a-TiO₂ with a surface OH coverage of 4.1 per nm², reaction OH* + BuPO3H2 → O2P(OH)Bu* + H2O (BuPO3H2 = butylphosphonic acid), supercell area 1.46 nm², p_gas = 10 Pa | transition-state theory on rev-vdW-DF2//r2SCAN+rVV10 (remark: this method missed its lab check on sticking probabilities; an upper limit; no saddle was found; one patch of a glass that a learned potential made; other bonds change too; the path is probably at a poor site; with estimated vibrations) | log10(net TOF / s⁻¹) at 150 °C, without competing reactions 4.3 | log10(net TOF / s⁻¹) at 250 °C, without competing reactions 4.3 | log10(net TOF / s⁻¹) at 350 °C, without competing reactions 4.3 | log10(net TOF / s⁻¹) at 450 °C, without competing reactions 4.2